Calculations on K4Ag3AuZr2S8 (space group C2) with PBEsol yield a volume of 25 Å³ per atom.
With PBEsol, we obtain for Ru2NiSi2 (space group No. 156) a volume of 14 Å³ per atom.
Calculations on FeCoNi2B4 (space group No. 6) with PET-OMat-S (machine-learned potential) yield a volume of 8 Å³ per atom.
Calculations on In7GaSb5As3 (space group No. 156) with r2SCAN yield a volume of 32 Å³ per atom.
With MACE-MPA-0 (machine-learned potential), we obtain for ScGeNO2 (space group No. 74) a volume of 10 Å³ per atom.
Calculations on BaGe3O4 (space group P-62c) (+0.8% biaxial strain in the (10-10) plane) with PBEsol yield a volume of 17 Å³ per atom.
With SevenNet-l3i5 (machine-learned potential), we obtain for CoNiV2Sb4 (space group No. 164) a volume of 19 Å³ per atom.
With HSE06, we obtain for Cu3MnSe2S2 (space group No. 35) a volume of 22 Å³ per atom.